We ran PBEsol on r2SCAN geometries on substitutional tin on an ruthenium site in a-Ru70Ta30 (average over sites) (remark: not checked against measurements; a learned potential made the glass; other atoms move most in some hops; sites were chosen for an easy hop of the host's atom) and found that its vacancy-mediated migration barrier into an adjacent Ru vacancy is 0.16 eV.

When substitutional gallium on an ruthenium site in a-Ru46W28N26 (average over sites) is calculated with RPBE on r2SCAN geometries (remark: not checked against measurements; a learned potential made the glass; only 1 site gave a value; sites were chosen for an easy hop of the host's atom), the vacancy-mediated migration barrier into an adjacent Ru vacancy is 0.14 eV and the excess activation energy of vacancy-mediated hopping over Ru's own (hop barrier difference less vacancy binding) is -0.58 eV.